Simulation summary

r2SCAN run on Mg3 Pt2 Zr1 [Pmc21] finished: computed band gap with spin-orbit coupling = 0.00 eV
r2SCAN run on Sr2RuTaO6 [Fm-3m] finished: computed band gap with spin-orbit coupling = 0.00 eV